formula; system; method; result
free pair of neutral vanadium and indium atoms; lowest state identified, spin-unrestricted SCF; scalar-relativistic r2SCAN; "total spin squared ⟨S²⟩ at an interatomic distance of 2 Å 12.01; total spin squared ⟨S²⟩ at an interatomic distance of 2.2 Å 12.01; total spin squared ⟨S²⟩ at an interatomic distance of 2.4 Å 12.01"
free pair of neutral nitrogen and osmium atoms; lowest state identified, spin-unrestricted SCF; scalar-relativistic r2SCAN; "total spin squared ⟨S²⟩ at an interatomic distance of 0.2 Å 0.76; total spin squared ⟨S²⟩ at an interatomic distance of 0.25 Å 0.76; total spin squared ⟨S²⟩ at an interatomic distance of 0.3 Å 0.76; total spin squared ⟨S²⟩ at an interatomic distance of 0.35 Å 0.77; total spin squared ⟨S²⟩ at an interatomic distance of 0.4 Å 0.77; total spin squared ⟨S²⟩ at an interatomic distance of 0.45 Å 0.76"
homonuclear pair of neutral rubidium atoms in isolation; lowest state identified, spin-unrestricted SCF; scalar-relativistic r2SCAN; "total spin squared ⟨S²⟩ at an interatomic distance of 0.7 Å 0.00; total spin squared ⟨S²⟩ at an interatomic distance of 0.8 Å 0.00; total spin squared ⟨S²⟩ at an interatomic distance of 0.9 Å 0.00; total spin squared ⟨S²⟩ at an interatomic distance of 1 Å 2.00; total spin squared ⟨S²⟩ at an interatomic distance of 1.1 Å 2.00; total spin squared ⟨S²⟩ at an interatomic distance of 1.2 Å 6.00"
free pair of neutral rhodium and tellurium atoms; lowest state identified, spin-unrestricted SCF; scalar-relativistic r2SCAN; "total spin squared ⟨S²⟩ at an interatomic distance of 0.35 Å 3.77; total spin squared ⟨S²⟩ at an interatomic distance of 0.4 Å 3.76; total spin squared ⟨S²⟩ at an interatomic distance of 0.45 Å 0.76; total spin squared ⟨S²⟩ at an interatomic distance of 0.5 Å 1.75; total spin squared ⟨S²⟩ at an interatomic distance of 0.6 Å 0.76; total spin squared ⟨S²⟩ at an interatomic distance of 0.7 Å 1.32"
free pair of neutral helium and gold atoms; lowest state identified, spin-unrestricted SCF; scalar-relativistic r2SCAN; "total spin squared ⟨S²⟩ at an interatomic distance of 2.4 Å 0.75; total spin squared ⟨S²⟩ at an interatomic distance of 2.6 Å 0.75; total spin squared ⟨S²⟩ at an interatomic distance of 2.8 Å 0.75"
free pair of neutral rubidium and iridium atoms; lowest state identified, spin-unrestricted SCF; scalar-relativistic r2SCAN; "total spin squared ⟨S²⟩ at an interatomic distance of 0.8 Å 0.00; total spin squared ⟨S²⟩ at an interatomic distance of 0.9 Å 0.00; total spin squared ⟨S²⟩ at an interatomic distance of 1 Å 0.00; total spin squared ⟨S²⟩ at an interatomic distance of 1.1 Å 0.00; total spin squared ⟨S²⟩ at an interatomic distance of 1.2 Å 0.00; total spin squared ⟨S²⟩ at an interatomic distance of 1.3 Å 0.00"
free pair of neutral hydrogen and iron atoms; lowest state identified, spin-unrestricted SCF; scalar-relativistic r2SCAN; "total spin squared ⟨S²⟩ at an interatomic distance of 1.2 Å 3.78; total spin squared ⟨S²⟩ at an interatomic distance of 1.3 Å 3.82"
free pair of neutral vanadium and krypton atoms; lowest state identified, spin-unrestricted SCF; scalar-relativistic r2SCAN; "total spin squared ⟨S²⟩ at an interatomic distance of 1.2 Å 3.76; total spin squared ⟨S²⟩ at an interatomic distance of 1.3 Å 3.76; total spin squared ⟨S²⟩ at an interatomic distance of 1.4 Å 8.76; total spin squared ⟨S²⟩ at an interatomic distance of 1.5 Å 8.76; total spin squared ⟨S²⟩ at an interatomic distance of 1.6 Å 8.76; total spin squared ⟨S²⟩ at an interatomic distance of 1.8 Å 8.76"
an isolated pair of neutral Co and Hg atoms; lowest electronic state found, spin-unrestricted; scalar-relativistic r2SCAN; "total spin squared ⟨S²⟩ at an interatomic distance of 0.35 Å 0.75; total spin squared ⟨S²⟩ at an interatomic distance of 0.4 Å 0.76; total spin squared ⟨S²⟩ at an interatomic distance of 0.45 Å 0.76; total spin squared ⟨S²⟩ at an interatomic distance of 0.5 Å 0.76; total spin squared ⟨S²⟩ at an interatomic distance of 0.6 Å 0.76; total spin squared ⟨S²⟩ at an interatomic distance of 0.7 Å 0.76"
free pair of neutral germanium and rhodium atoms; lowest state identified, spin-unrestricted SCF; scalar-relativistic r2SCAN; "total spin squared ⟨S²⟩ at an interatomic distance of 1.3 Å 0.75; total spin squared ⟨S²⟩ at an interatomic distance of 1.4 Å 0.75; total spin squared ⟨S²⟩ at an interatomic distance of 1.5 Å 0.75; total spin squared ⟨S²⟩ at an interatomic distance of 1.6 Å 0.75; total spin squared ⟨S²⟩ at an interatomic distance of 1.8 Å 0.76; total spin squared ⟨S²⟩ at an interatomic distance of 2 Å 0.76"
free pair of neutral strontium and xenon atoms; lowest state identified, spin-unrestricted SCF; scalar-relativistic r2SCAN; "total spin squared ⟨S²⟩ at an interatomic distance of 1.4 Å 2.47; total spin squared ⟨S²⟩ at an interatomic distance of 1.5 Å 2.01; total spin squared ⟨S²⟩ at an interatomic distance of 1.6 Å 0.00; total spin squared ⟨S²⟩ at an interatomic distance of 1.8 Å 0.00; total spin squared ⟨S²⟩ at an interatomic distance of 2 Å 0.00; total spin squared ⟨S²⟩ at an interatomic distance of 2.2 Å 0.00"
free pair of neutral aluminum and rhenium atoms; lowest state identified, spin-unrestricted SCF; scalar-relativistic r2SCAN; "total spin squared ⟨S²⟩ at an interatomic distance of 0.6 Å 0.00; total spin squared ⟨S²⟩ at an interatomic distance of 0.7 Å 0.37; total spin squared ⟨S²⟩ at an interatomic distance of 0.8 Å 0.22; total spin squared ⟨S²⟩ at an interatomic distance of 0.9 Å 0.00; total spin squared ⟨S²⟩ at an interatomic distance of 1 Å 0.00; total spin squared ⟨S²⟩ at an interatomic distance of 1.1 Å 0.00"